First-principles data

HSE06 ΔSCF on r2SCAN+rVV10 geometries gives a surface Y atom (bonded to 3 O and 3 F; 1.3 Å below the surface's top heavy atom) of fluorinated bixbyite Y2O3(111) slab with 3.1 bridge-site F atoms per nm² of surface (remark: its lab check passed, but had no case like this; its calibration, in a metal, may not carry over; less sure for a transition metal in a compound) an Y 3d5/2 XPS binding energy on the vacuum scale with single-line experimental calibration of 162.19 eV.
r2SCAN+rVV10 predicts that the reaction [C5H7O2]* + Hf(NMe2)4 → NMe2* + [C5H7O2]Hf(NMe2)3* (Hf(NMe2)4 = tetrakis(dimethylamido)hafnium) at a full inhibitor layer of acetylacetone (enol) (bound by Hacac → C5H7O2* + ½ H2; 2.7 per nm²) on clean Cu(111) (lateral cell area: 1.48 nm²) (remark: an unconfirmed saddle) has a transition-state Bader charge of the reacting Cu atom of 0.22 e, a transition-state Bader charge of the reacting O atom of -1.26 e, a transition-state Bader charge of the reacting Hf atom of 2.54 e and a transition-state Bader charge of the reacting N atom of -1.08 e.
r2SCAN gives an O atom (bonded to 1 In, 1 Ga and 2 Zn; 2.86 Å from the defect) at interstitial H (charge -1; as H on metal; nearest metals In at 1.8 Å, Ga at 2.7 Å, Ga at 2.7 Å, Zn at 2.8 Å and Zn at 2.9 Å) in amorphous indium gallium zinc oxide with an atomic ratio of In:Ga:Zn = 1:3:2 (remark: such values missed their lab check; a learned potential made the glass; usually not the lowest form at this charge; the sign means little, as η is near 1) a C_Q(¹⁷O) of 3.38 MHz and a quadrupole asymmetry parameter η of 0.93.
HISS gives a near-interface As dangling-bond trap with Al, Ga and In back bonds (one of each) for Al2O3 on As-terminated In0.5Ga0.5As(001) (1.0 Å into the In0.5Ga0.5As from interface 2, the lower As-terminated (001) face of In0.5Ga0.5As against Al2O3, total charge +1, reaction: As-H + H on an anion → bare As + H2) (remark: one path at one site in one model; the bonds that change differ from those named; an end point may not be fully relaxed; the path dips below its start; not checked against measurements) a total-energy change from initial to final state of 0.81 eV.